Calculated properties

In for Ge in the film (site 15, with 5 Ti, 2 Ge and 2 Si as neighbours) at a contact of amorphous Ti0.50(Si,Ge)0.50 on Si0.5Ge0.5, wide sample 4 was studied in r2SCAN, where its extra volume due to the impurity atom equals 3.87 Å^3, its energy remaining after the dopant is removed equals 0.00056 eV and its absolute value of the volume change that persists after the dopant is removed equals 0.093 Å^3.

Within r2SCAN, a-Ti0.50Si0.50/Si (contact sample 1, dopant: Al_Si, plane 5, site 2, NN: 4 Si) is found to have an extra volume due to the impurity atom of 1.25 Å^3, an energy remaining after the dopant is removed of 0.00058 eV and an absolute value of the volume change that persists after the dopant is removed of 0.048 Å^3.

Within r2SCAN, the B-doped a-Ti0.50Si0.50/Si contact (sample 7, dopant on Si site 11 in the film, coordination 7 Ti + 2 Si) is found to have an extra volume due to the impurity atom of -7.97 Å^3, an energy remaining after the dopant is removed of 0.00094 eV and an absolute value of the volume change that persists after the dopant is removed of 0.047 Å^3.

Within r2SCAN, substitutional Se on Ge site 3 of plane 4, with 1 Ge and 3 Si nearest neighbors, in sample 4 of an amorphous Ti0.50(Si,Ge)0.50 contact to Si0.5Ge0.5 is found to have an extra volume due to the impurity atom of 7.92 Å^3, an energy remaining after the dopant is removed of 0.00020 eV and an absolute value of the volume change that persists after the dopant is removed of 1.1 Å^3.

Within r2SCAN, a-Ti0.33(Si,Ge)0.67/Si0.5Ge0.5 contact sample 4 with Al incorporated on Ge site 4 (layer 2, neighbouring atoms: 1 Ti, 3 Ge, 1 Si) is found to have an extra volume due to the impurity atom of -0.529 Å^3, an energy remaining after the dopant is removed of 0.00075 eV and an absolute value of the volume change that persists after the dopant is removed of 0.23 Å^3.

B substituting for Si in the amorphous Ti0.50(Si,Ge)0.50 film of a contact to Si0.5Ge0.5 (sample 4, site 1, 4 Ti and 3 Si neighbors) was studied in r2SCAN, where its extra volume due to the impurity atom equals 0.874 Å^3, its energy remaining after the dopant is removed equals -0.00096 eV and its absolute value of the volume change that persists after the dopant is removed equals 0.56 Å^3.

gallium substituted for silicon at site 3 (next to 2 Ge and 2 Si) in atomic plane 2 of wide sample 6 of an amorphous Ti0.50(Si,Ge)0.50 contact on Si0.5Ge0.5 was studied in r2SCAN, where its extra volume due to the impurity atom equals 0.0848 Å^3, its energy remaining after the dopant is removed equals 0.00050 eV and its absolute value of the volume change that persists after the dopant is removed equals 0.38 Å^3.

the As-doped a-Ti0.50Si0.50/Si contact (wide sample 9, dopant on Si site 2 in plane 1, coordination: 1 Ti + 4 Si) was studied in r2SCAN, where its extra volume due to the impurity atom equals -0.961 Å^3, its energy remaining after the dopant is removed equals 0.00083 eV and its absolute value of the volume change that persists after the dopant is removed equals 0.027 Å^3.

substitutional P on Ge site 3 of plane 4, with 1 Ge and 3 Si nearest neighbors, in sample 2 of an amorphous Ti0.50(Si,Ge)0.50 contact to Si0.5Ge0.5 was studied in r2SCAN, where its extra volume due to the impurity atom equals 0.194 Å^3, its energy remaining after the dopant is removed equals 0.0044 eV and its absolute value of the volume change that persists after the dopant is removed equals 1.3 Å^3.

a-Ni0.50Si0.50/Si (contact sample 3, dopant: As_Si, plane 1, site 1, NN: 4 Si) was studied in r2SCAN, where its extra volume due to the impurity atom equals 2.48 Å^3, its energy remaining after the dopant is removed equals 0.00043 eV and its absolute value of the volume change that persists after the dopant is removed equals 0.013 Å^3.

Within r2SCAN, a-Pt0.50Si0.50/Si (contact sample 2, dopant: B_Si, plane 3, site 4, NN: 4 Si) is found to have an extra volume due to the impurity atom of -10.5 Å^3, an energy remaining after the dopant is removed of 0.00041 eV and an absolute value of the volume change that persists after the dopant is removed of 0.30 Å^3.

Within r2SCAN, the As-doped a-Ti0.50(Si,Ge)0.50/Si0.5Ge0.5 contact (sample 4, dopant on Ge site 6 of the film, next to 7 Ti, 1 Ge and 1 Si) is found to have an extra volume due to the impurity atom of 0.0291 Å^3, an energy remaining after the dopant is removed of 0.00010 eV and an absolute value of the volume change that persists after the dopant is removed of 0.050 Å^3.

Within r2SCAN, the Si/amorphous Ni0.50Si0.50 interface (sample 2) with P in place of Si at site 3 of layer 1 (neighboring atoms: 2 Ni and 2 Si) is found to have an extra volume due to the impurity atom of 0.403 Å^3, an energy remaining after the dopant is removed of 0.0013 eV and an absolute value of the volume change that persists after the dopant is removed of 0.033 Å^3.